{"compound": "Ac2Pt2In", "space_group": "P4/mbm", "method": "r2SCAN", "magnetization M [μB per atom]": 0.00}
{"compound": "LiGeTaO5", "space_group": "Cc, no. 9", "system": "gap: HSE06", "method": "the Bethe-Salpeter equation (on r2SCAN's bands, from HSE06's gap)", "E_opt (lowest bright exciton, band gap from HSE06) [eV]": 4.67}
{"compound": "MoRb2Cl4", "space_group": "P4/mmm, no. 123", "method": "r2SCAN+U+rVV10", "volume [Å^3/atom]": 32.5}
{"compound": "NiZr6Sb2", "space_group": "P-62m, no. 189", "method": "r2SCAN", "volume [Å^3/atom]": 21.4}
{"compound": "EuNaO2", "space_group": "R-3m, no. 166", "method": "the free ion's multiplets", "effective magnetic moment of the free f ion at 300 K [μB]": 3.1}
{"compound": "Mg4H29B7", "space_group": "Cm, no. 8", "method": "an optimally tuned hybrid", "calculated bandgap [eV]": 10.14}
{"compound": "PdBr2", "space_group": "P2_1/c, no. 14", "method": "r2SCAN+rVV10", "magnetization M [μB per atom]": 0.00}
{"compound": "NiLi2BN", "space_group": "P4/nmm, no. 129", "method": "PBE", "magnetization M [μB per atom]": 0.00}